Calculated properties

At the r²SCAN+D3(BJ) level, InBi4Se7 (space group P-3m1) shows a cell parameter a of 4.148 Å and a unit cell dimension c of 22.82 Å. At the DFT (r2SCAN) level, Ba<sub>2</sub>Au<sub>3</sub>Sn<sub>4</sub>As (space group P-4m2) shows a cell parameter a of 4.969 Å and a unit cell dimension c of 10.81 Å. At the r²SCAN+D3(BJ) level, Sn<sub>2</sub>PtS<sub>3</sub>Se<sub>3</sub> (space group P3m1) shows a cell parameter a of 3.703 Å and a unit cell dimension c of 17.46 Å. According to DFT (r2SCAN), Fe<sub>3</sub>O<sub>4</sub> (space group Amm2) has a cell parameter a of 9.841 Å, a b lattice parameter of 2.781 Å and a unit cell dimension c of 9.830 Å. According to DFT (r2SCAN), Ni<sub>Co</sub> in Cs<sub>2</sub>CoF<sub>6</sub> (space group Fm-3m) (1 in 4) has a cell parameter a of 8.900 Å, a mean dopant-site bond length (CN = 6) of 1.789 Å and a relative change in volume per atom of -0.361 %. According to hybrid DFT (HSE06), Cd2HgZnTe4 (space group P1) has a cell parameter a of 4.561 Å, a b lattice parameter of 7.905 Å, a unit cell dimension c of 7.917 Å, a density of 6.175 g/cm³, a mean nearest-neighbour (NN) spacing of 2.752 Å and a Zn–neighbour distance averaged over the 4 closest atoms of 2.694 Å. According to DFT (r2SCAN), Al<sub>Ga</sub> (4-fold site) in Y<sub>2</sub>Ir<sub>4</sub>NiGa<sub>3</sub> (space group C222) (1 in 9) has a cell parameter a of 5.748 Å, a b lattice parameter of 5.752 Å, a unit cell dimension c of 10.50 Å, a mean dopant-site bond length (CN = 4) of 2.466 Å and a relative change in volume per atom of -0.104 %. According to DFT (r2SCAN), As<sub>Te</sub> (next to 4 Hg) in CdHgSeTe (space group P-4m2) (1 in 8) has a cell parameter a of 4.462 Å, a unit cell dimension c of 12.74 Å, a mean dopant-site bond length (CN = 4) of 2.574 Å and a relative change in volume per atom of -1.580 %.